Q: What does PBE give for Sr2TmTaO6 (space group P2_1/c)?
A: The formation energy is -3.2 eV/atom.

Q: What does r2SCAN give for K2Fe2PdO5 (space group Imma)?
A: The computed bandgap is 1.6 eV.

Task: estimate the HSE06 result for Zn2SnS4 (space group Imma).
Answer: computed bandgap 1.3 eV

Q: What does r2SCAN+rVV10 give for PoTe (space group P3_221)?
A: The volume per atom is 36 Å³ per atom.